First-principles data

crystal, system, theory, remark, ΔE_mix vs. isostructural 2D GaTe and 2D GaSe [meV per atom]
ordered GaTe0.5Se0.5, sheet, r2SCAN meta-GGA, doubtful: it includes the strain energy of another functional's geometry, 14.01